DFT results

crystal & space group & case & theory & remark & result \\
\hline
CsNdS2 & P63/mmc & at 3 GPa & LDA+U & - & largest atomic spin magnetic moment 2.954 μ_B \\
Ag3 Li3 O8 Sb2 & R3 & - & WC & doubtful: it includes the strain energy of another functional's geometry & ΔE_f -1.09 eV atom⁻¹ \\
Mo2 Pt1 Rh1 & P4/mmm & - & optB88-vdW & - & electronic density of states near the Fermi level (within about 0.2 eV) 0.758 states/eV per atom; average band velocity magnitude at E_F 4.501 10⁵ m/s \\
Cu1 Hg4 & I4/mmm & - & PBEsol & without LO-TO splitting & highest phonon wavenumber at q = 0 (without LO–TO splitting) 138 cm^-1 \\
Cu4 Pd1 Sn1 & F-43m & - & WC & - & electronic density of states near the Fermi level (within about 0.2 eV) 0.483 states/eV per atom \\
PbZn3SeTe3 & Pmm2 & - & EV93 & - & mean electronic dielectric constant ε_∞ 7.971; isotropically averaged refractive index n(λ → ∞) 2.823 \\
Ag3 Cs3 P2 & R-3m & - & PBEsol+D3 & - & average electron effective mass 0.40 m_0 \\
Hf1 Ru1 Zr1 & I4mm & - & PET-OMat-S (machine-learned potential) & - & bulk modulus 142 GPa \\
CoPtSi4 & P4/mmm & - & SevenNet-0 (machine-learned potential) & - & bulk modulus 147 GPa \\
Al1 Os3 & Fm-3m & - & AM05 & - & volume 13.9 Å^3/atom \\
Hf1 Se6 Sn2 & R-3 & - & r²SCAN+D3(BJ) & - & lattice constant a 6.610 Å; cell parameter along the c axis 18.81 Å; density 6.227 g/cm3; mean nearest-neighbour distance 2.700 Å; minimum distance from Hf to its nearest neighbors 2.698 Å; largest Hf–ligand distance in the first coordination shell 2.698 Å \\
Sc2 Te3 & R-3 & - & PET-OMAD-S (machine-learned potential) & - & C44 30.39 GPa; Poisson's ratio (Voigt–Reuss–Hill average) 0.212; isotropic aggregate V_P 3.672 km/s; v_t (polycrystal) 2.219 km/s; Debye temperature (elastic) 237.9 K \\
rock salt MgO & - & -1% strain applied along the [001] axis & LDA & - & E_strain 0.830 meV/atom; σ (uniaxial, tension positive) -2.981 GPa \\
AuPd5As & P4/mmm & - & r2SCAN & - & basal-plane resistivity due to electron-phonon scattering at room temperature 7.786 uOhm cm; c-axis ρ_e-ph at room temperature 10.42 uOhm cm; electron-phonon coupling constant λ 0.199; electronic mean free path at room temperature 14.71 nm \\
Sb2 Sc1 & I4/mcm & - & PBEsol & - & volume 23.9 Å^3/atom \\
Ag2 Al1 B1 S4 & I-4 & - & r2SCAN & - & volume 18.6 Å^3/atom \\